Calculated properties

crystal, symmetry, method, result
rhombohedral barium bismuth oxide, -, vdW-DF2, D(E) averaged from about 0.2 eV below to about 0.2 eV above E_F 0.098 states/eV per atom
Al₄Se₃S₂, No. 12, DFT (PBEsol), lowest ω_opt(Γ) (< 0 if imaginary) 96.20 cm⁻¹